DFT results

fluorinated monoclinic ZrO2(001), with 7.5 bridging F per nm², after replacing 1.9 O per nm² by 2 F each, reaction O(surface) + 2 HF(g) → 2 F(surface) + H2O(g), 1.07 nm² slab cell by rev-vdW-DF2//r²SCAN+rVV10 (remark: not checked against measurements; a rebuilt layer, which a real surface needn't reach) → average reaction energy from zero to this coverage -1.59 eV, avg. reaction energy, initial coverage 0.9 nm⁻², final coverage as stated -1.54 eV
chlorine-modified α-MoO3(010) (1.5 O/nm² of the bare surface replaced, each by 2 Cl), reaction O(surface) + Cl2(g) → 2 Cl(surface) + 1/2 O2(g), 1.29 nm² slab cell by RPBE//r²SCAN+rVV10 (remark: not checked against measurements; a rebuilt layer, which a real surface needn't reach; the slab may be too thin) → average reaction energy from zero to this coverage 1.42 eV
initially bare Ag(100), after adsorbing 0.8 F per nm², reaction F(g) → F(surface), 1.33 nm² cell by RPBE//r²SCAN+rVV10 (remark: r2SCAN+rVV10 missed its lab check) → average reaction energy from zero to this coverage -3.31 eV
iridium (100) surface, bare before adsorption, with 13.6 × 10¹⁴ I atoms/cm² adsorbed, reaction I(g) → I(surface), 1.18 nm² slab cell by rev-vdW-DF2//r²SCAN+rVV10 (remark: r2SCAN+rVV10 missed its lab check; a rebuilt layer, which a real surface needn't reach) → average reaction energy from zero to this coverage -2.20 eV
initially bare tetragonal SrTiO3(001), TiO2-ended, after replacing 7.4 O per nm² by 2 F each, reaction O(surface) + 2 HF(g) → 2 F(surface) + H2O(g), 1.21 nm² cell by HSE06//r²SCAN+rVV10 (remark: not checked against measurements; a rebuilt layer, which a real surface needn't reach; the slab may be too thin) → average reaction energy from zero to this coverage -2.11 eV, avg. reaction energy, initial coverage 5.0 nm⁻², final coverage as stated -1.74 eV
niobium (110) surface, bare before adsorption, with 6.5 × 10¹⁴ I atoms/cm² adsorbed, reaction HI(g) → I(surface) + 1/2 H2(g), 0.92 nm² slab cell by RPBE//r²SCAN+rVV10 (remark: r2SCAN+rVV10 missed its lab check) → average reaction energy from zero to this coverage -2.03 eV
GaAs(110) slab, initially bare, with F surface coverage of 22.2 atoms per square nanometre, reaction HF(g) → F(surface) + 1/2 H2(g), 1.35 nm² slab cell by r²SCAN+rVV10 (remark: this method missed its lab check on metals; a rebuilt layer, which a real surface needn't reach) → average reaction energy from zero to this coverage -0.62 eV
initially bare Rh(100), after adsorbing 7.0 I per nm², reaction 1/2 I2(g) → I(surface), 1.15 nm² cell by RPBE//r²SCAN+rVV10 (remark: r2SCAN+rVV10 missed its lab check; r2SCAN+rVV10's magnetism here may be an artefact) → average reaction energy from zero to this coverage -1.34 eV, avg. reaction energy, initial coverage 3.5 nm⁻², final coverage as stated -0.72 eV
GaN(0001) with three F for every four top Ga atoms, after adsorption of 1.0 HF per nm², reaction HF(g) → HF(surface, split or whole), 1.05 nm² slab cell by RPBE//r²SCAN+rVV10 (remark: not checked against measurements; the polar slab has an unscreened field) → average reaction energy from zero to this coverage -0.45 eV
initially bare Ru(10-10), after adsorbing 2.2 Cl per nm², reaction 1/2 Cl2(g) → Cl(surface), 0.92 nm² cell by rev-vdW-DF2//r²SCAN+rVV10 (remark: r2SCAN+rVV10 missed its lab check; its electronic state is in doubt; r2SCAN+rVV10's magnetism here may be an artefact) → average reaction energy from zero to this coverage -2.63 eV, avg. reaction energy, initial coverage 1.1 nm⁻², final coverage as stated -2.64 eV
H-covered 4H-SiC(0001) face (H:Si = 1:1 in the top layer) after 12.2 H per nm² are replaced by I, reaction H(surface) + HI(g) → I(surface) + H2(g), 0.98 nm² slab cell by RPBE//r²SCAN+rVV10 (remark: r2SCAN+rVV10 missed its lab check on metals; a rebuilt layer, which a real surface needn't reach; on the hexagonally stacked one of this polytype's two terraces) → average reaction energy from zero to this coverage 1.08 eV, avg. reaction energy, initial coverage 9.2 nm⁻², final coverage as stated 2.76 eV
HF/hydroxylated β-Ga2O3(010) (HF coverage 2.9 nm⁻², initial terminal OH 5.8 nm⁻², initial bridging OH 5.8 nm⁻²), reaction HF(g) → HF(surface, split or whole), 1.37 nm² slab cell by RPBE//r²SCAN+rVV10 (remark: not checked against measurements; the starting surface has a lower form) → average reaction energy from zero to this coverage -0.68 eV, avg. reaction energy, initial coverage 1.5 nm⁻², final coverage as stated -0.63 eV
β-Si3N4(10-10) (bare starting surface) after loss of 0.8 N/nm² and uptake of 3 Br per N lost, reaction N(surface) + 3 HBr(g) → 3 Br(surface) + NH3(g), 1.32 nm² slab cell by HSE06//r²SCAN+rVV10 (remark: not checked against measurements; a rebuilt layer, which a real surface needn't reach) → average reaction energy from zero to this coverage -6.98 eV
m-WO3(001), clean before modification, with 5.5 O nm⁻² converted to 2 F each, reaction O(surface) + F2(g) → 2 F(surface) + 1/2 O2(g), 1.08 nm² slab cell by RPBE//r²SCAN+rVV10 (remark: not checked against measurements; a rebuilt layer, which a real surface needn't reach) → average reaction energy from zero to this coverage -3.21 eV
initially bare HfN(100), after adsorbing 9.8 F per nm², reaction HF(g) → F(surface) + 1/2 H2(g), 0.81 nm² cell by rev-vdW-DF2//r²SCAN+rVV10 (remark: not checked against measurements; a rebuilt layer, which a real surface needn't reach; r2SCAN+rVV10's magnetism here may be an artefact) → average reaction energy from zero to this coverage -2.17 eV
initially clean anatase TiO2(001) after adsorption of 7.0 HBr/nm², reaction HBr(g) → HBr(surface, split or whole), 1.28 nm² slab cell by rev-vdW-DF2//r²SCAN+rVV10 (remark: not checked against measurements; a rebuilt layer, which a real surface needn't reach; the starting surface has a lower form) → average reaction energy from zero to this coverage -1.11 eV, avg. reaction energy, initial coverage 5.5 nm⁻², final coverage as stated -0.32 eV